DFT results

TaNbO5 [C2/m], C2/m order with 100% unlike pairs by LDA (remark: doubtful: it includes the strain energy of another functional's geometry) -> energy relative to the C2/m order with 0% unlike pairs 0.582 meV/atom